Crystal & Symmetry & Theory & Calculated electronic band gap [eV] \\
\hline
Li2GeS3 & P61 & HSE06 & 3.13 \\
AlLiN$_{28}$Si$_{13}$W$_{7}$ & R3 & r2SCAN & 2.40 \\